| crystal | space group | system | theory | remark | result |
|---|---|---|---|---|---|
| c-Si | - | Bi–Cl defect pair (Bi_Si–Cl_i), net magnetization 1 μB (q = +1), 0 μB (q = 0) | DD-r²SCAN | it has rearranged away from the named sites; one charge is never the lowest (negative U); the pair isn't bound at some charges | ΔQ (+1/0) 3.88 amu^½ Å; maximum ionic displacement between the +1 and 0 charge states 0.40 Å |
| 4H-SiC | P63mc, hexagonal | Cl–vacancy defect pair (Cl_C–V_Si), hexagonal Si site plus cubic (k) C site, M(q = +2) = 1 μ_B, M(q = +1) = 2 μ_B | DFT-HSE06 | the spin is unsure; may be a broken-symmetry spin state | ΔQ (+2/+1) 0.79 amu^½ Å; maximum ionic displacement between the +2 and +1 charge states 0.08 Å |
| wurtzite AlN | P63mc, hexagonal | As on the Al site, net magnetization 0 μB (q = +2), 1 μB (q = +1) | DFT-HSE06 | one charge is never the lowest (negative U) | ΔQ (+2/+1) 1.55 amu^½ Å; maximum ionic displacement between the +2 and +1 charge states 0.29 Å |
| wurtzite GaN | P63mc | vacancy of Ga next to interstitial F, net spin 1 μB at charge -1 and 0 μB at charge -2 | DFT-HSE06 | - | ΔQ (-1/-2) 1.98 amu^½ Å; maximum ionic displacement between the -1 and -2 charge states 0.23 Å |
| anatase (TiO2) | - | N on the O site, total magnetic moment 1 μB for q = +2 and 0 μB for q = +1, metastable configuration at q = +2 | DFT-r2SCAN | one charge is never the lowest (negative U) | ΔQ (+2/+1) 2.60 amu^½ Å; maximum ionic displacement between the +2 and +1 charge states 0.22 Å |
| monoclinic HfO2 | P21/c | Ca on Hf's site next to interstitial H, net spin 1 μB at charge 0 and 0 μB at charge -1 | DD-r²SCAN | one charge is never the lowest (negative U) | ΔQ (0/-1) 3.58 amu^½ Å; maximum ionic displacement between the 0 and -1 charge states 0.26 Å |
| hexagonal La2O3 | P-3m1, trigonal | C on the O site, total magnetic moment 0 μB for q = +6 and 1 μB for q = +5, metastable configuration at q = +6 | HISS | one charge is never the lowest (negative U); an unsure charge correction | ΔQ (+6/+5) 3.14 amu^½ Å; maximum ionic displacement between the +6 and +5 charge states 0.38 Å |
| interstitial O atom in the vicinity of the a-HfO2/a-In2O3 interface | - | at a depth of 1.4 Å in amorphous In2O3 from interface 1, bonded to 2 In + 1 O for q = +2 and to 4 In for q = -2 | DFT-HSE06 | one site in one model; the glass itself may hold the carrier; not converged with the cell's size; this method missed its lab check; includes rebonding | ΔQ (0/-2) 21.8 amu^½ Å |
| HfZrO4 | Pc | W on Hf's site next to interstitial H, net spin 1 μB at charge -2 and 0 μB at charge -3, in a metastable form at charge -2 | DFT-HSE06 | - | ΔQ (-2/-3) 2.83 amu^½ Å; maximum ionic displacement between the -2 and -3 charge states 0.32 Å |
| an O vacancy near the interface of amorphous La2O3 on amorphous HfO2 | - | 4.1 Å into the amorphous HfO2 from interface 2, at a site bonded to 3 Hf | DFT-HSE06 | one site in one model; the glass itself may hold the carrier; this method missed its lab check; includes rebonding | ΔQ (0/-2) 11.4 amu^½ Å |
| cubic BN | - | antisite B on the N sublattice, net magnetization 2 μB (q = 0), 1 μB (q = -1) | DFT-HSE06 | the spin is unsure | ΔQ (0/-1) 0.65 amu^½ Å; maximum ionic displacement between the 0 and -1 charge states 0.10 Å |
| 2H-WSe2 | - | Ti on the W site, net magnetization 1 μB (q = -1), 0 μB (q = -2) | HISS | an unsure charge correction | ΔQ (-1/-2) 1.45 amu^½ Å; maximum ionic displacement between the -1 and -2 charge states 0.06 Å |
| wurtzite BeO | P63mc, hexagonal | interstitial H atom, net magnetization 1 μB (q = 0), 0 μB (q = -1) | DFT-r2SCAN | one charge is never the lowest (negative U) | ΔQ (0/-1) 1.47 amu^½ Å; maximum ionic displacement between the 0 and -1 charge states 0.21 Å |
| diamond (C) | - | substitutional Cd, net magnetization 1 μB (q = -1), 0 μB (q = -2) | DD-r²SCAN | - | ΔQ (-1/-2) 0.53 amu^½ Å; maximum ionic displacement between the -1 and -2 charge states 0.04 Å |
| V_Si near the interface of HfO2/SiO2 on Si0.5Ge0.5(001) strained to Si | - | depth 7.4 Å into Si0.5Ge0.5 from interface 1 (top Si0.5Ge0.5(001)/SiO2 interface), bonded to 4 Si | DFT-HSE06 | one site in one model; the defect moves or rebonds away from this site; its rebonding leaves an atom further out short of a bond; not converged with the cell's size; this method missed its lab check; includes rebonding | ΔQ (+1/-2) 11.0 amu^½ Å |
| Cu2O | Pn-3m, cubic | Cl on the O site, net magnetization 0 μB (q = +1), 1 μB (q = 0) | DFT-r2SCAN | it has rearranged away from the named sites; one charge is never the lowest (negative U); one charge would lose its carrier to a band | ΔQ (+1/0) 19.11 amu^½ Å; maximum ionic displacement between the +1 and 0 charge states 1.24 Å |
| MgO | Fm-3m | C on O's site, net spin 1 μB at charge +5 and 0 μB at charge +4 | HISS | it has rearranged away from the named sites; one charge is never the lowest (negative U); an unsure charge correction | ΔQ (+5/+4) 1.40 amu^½ Å; maximum ionic displacement between the +5 and +4 charge states 0.14 Å |
| InGaZnO4 | P2/m, monoclinic | Al–vacancy defect pair (Al_Zn–V_Zn), no cation disorder, net spin moment per supercell 1 μB in charge state +2 and 0 μB in charge state +1 | DD-r²SCAN | one charge is never the lowest (negative U) | ΔQ (+2/+1) 3.14 amu^½ Å; maximum ionic displacement between the +2 and +1 charge states 0.28 Å |
| H interstitial defect near the Si3N4–GaN(1-100) interface | - | 2.2 Å into the GaN layer from interface 2, coordination 1 N (q = +1) and 3 Ga (q = -1) | DFT-HSE06 | one site in one model; its rebonding leaves an atom further out short of a bond; this method missed its lab check; includes rebonding | ΔQ (+1/-1) 5.8 amu^½ Å |
| cubic Y2O3 | Ia-3 | Cu on Y's site, on the Y site with 6 O neighbours at a mean 2.28 Å, net spin 2 μB at charge 0 and 1 μB at charge -1, in a metastable form at charge 0 | DFT-r2SCAN | - | ΔQ (0/-1) 5.74 amu^½ Å; maximum ionic displacement between the 0 and -1 charge states 0.59 Å |
| zinc-blende ZnS | F-43m, cubic | Cr on the Zn site, net magnetization 4 μB (q = 0), 5 μB (q = -1) | HISS | - | ΔQ (0/-1) 2.02 amu^½ Å; maximum ionic displacement between the 0 and -1 charge states 0.09 Å |
| sinoite (Si2N2O) | - | Mn on the Si site, net magnetization 4 μB (q = -1), 5 μB (q = -2) | DFT-HSE06 | - | ΔQ (-1/-2) 2.17 amu^½ Å; maximum ionic displacement between the -1 and -2 charge states 0.25 Å |
| θ-Al2O3 | - | O vacancy, O site with 3 Al ligands, mean bond length 1.79 Å, net spin moment 0 μB when the charge is 0 and 1 μB when it is -1 | DFT-r2SCAN | one charge would lose its carrier to a band | ΔQ (0/-1) 1.45 amu^½ Å; maximum ionic displacement between the 0 and -1 charge states 0.13 Å |
| H interstitial defect near the Al2O3–Al0.25Ga0.75N(0001) interface | - | 2.1 Å inside the amorphous Al2O3 from interface 2, where it meets the N face (000-1) of Al0.25Ga0.75N, charge +1 geometry bonded to 1 O, charge -1 geometry bonded to 2 Al | DFT-HSE06 | one site in one model; one charge is only metastable; this method missed its lab check; includes rebonding | ΔQ (+1/0) 4.0 amu^½ Å |
| quartz (SiO2) | P3221, trigonal | Zr–H defect pair (Zr_Si–H_i), total magnetic moment 1 μB for q = 0 and 0 μB for q = -1, metastable configuration at q = -1 | HISS | one charge is never the lowest (negative U) | ΔQ (0/-1) 10.94 amu^½ Å; maximum ionic displacement between the 0 and -1 charge states 1.41 Å |
| diamond-cubic Ge | - | P–P defect pair (P_Ge–P_Ge), net magnetization 1 μB (q = +1), 0 μB (q = 0) | DFT-HSE06 | the pair isn't bound at some charges | ΔQ (+1/0) 2.67 amu^½ Å; maximum ionic displacement between the +1 and 0 charge states 0.13 Å |
| wurtzite ZnO | P63mc | In on Zn's site next to interstitial H, net spin 1 μB at charge +1 and 0 μB at charge 0, in a metastable form at charge 0 | HISS | one charge is never the lowest (negative U); the pair isn't bound at some charges | ΔQ (+1/0) 2.54 amu^½ Å; maximum ionic displacement between the +1 and 0 charge states 0.29 Å |
| β-Ga2O3 | C2/m, monoclinic | Ti–vacancy defect pair (Ti_Ga–V_O), CN(Ga site) = 6 O at 2.00 Å on average, CN(O site) = 3 Ga at 1.87 Å on average, total moment 0 μ_B in the +1 charge state and 1 μ_B in the 0 charge state | DD-r²SCAN | the pair isn't bound at some charges | ΔQ (+1/0) 2.11 amu^½ Å; maximum ionic displacement between the +1 and 0 charge states 0.14 Å |
| bixbyite In2O3 | Ia-3 | Os on In's site, on the In site with 6 O neighbours at a mean 2.19 Å, net spin 2 μB at charge +3 and 3 μB at charge +2, in a metastable form at charge +2 | HISS | - | ΔQ (+3/+2) 2.59 amu^½ Å; maximum ionic displacement between the +3 and +2 charge states 0.16 Å |
| α-quartz GeO2 | P3121, trigonal | interstitial H atom, net magnetization 1 μB (q = 0), 0 μB (q = -1) | DD-r²SCAN | one charge is never the lowest (negative U) | ΔQ (0/-1) 9.68 amu^½ Å; maximum ionic displacement between the 0 and -1 charge states 0.91 Å |
| rhombohedral perovskite LaAlO3 | - | Sb on the Al site, net magnetization 1 μB (q = +1), 0 μB (q = 0) | DFT-HSE06 | one charge is never the lowest (negative U) | ΔQ (+1/0) 4.74 amu^½ Å; maximum ionic displacement between the +1 and 0 charge states 0.46 Å |
| interstitial O near the interface of HfO2 on GaN(0001) | - | 3.5 Å into the amorphous HfO2 from interface 1, the Ga face, (0001), of GaN against HfO2, bonded to 3 Hf + 1 O at charge 0, bonded to 4 Hf at charge -2 | DFT-HSE06 | one site in one model; includes a wider rearrangement of the stack; not converged with the cell's size; this method missed its lab check; includes rebonding | ΔQ (0/-2) 28.3 amu^½ Å |